Computed values

- In3Ga2As3Sb2 [R3m]: PET-OMat-S+D3(BJ) (machine-learned potential) mean atomic volume 28.8 Å3/atom
- Ba3SrF4Cl4 [I4mm]: SevenNet-l3i5+D3(BJ) (machine-learned potential) mean atomic volume 22.6 Å3/atom
- InGaTeSe [P2/m]: DFT (PBE) mean atomic volume 26.5 Å3/atom
- LaAlH6 [R-3m]: DFT (PBEsol) mean atomic volume 9.3 Å3/atom